Computed values

1. Y2SnSbTe2 (P-4m2): r²SCAN mass per unit volume 6.60 g/cm³, energy relative to competing phases 61 meV per atom, energy of cohesion 4.30 eV/atom, density of states at the Fermi energy 0.33 per eV per atom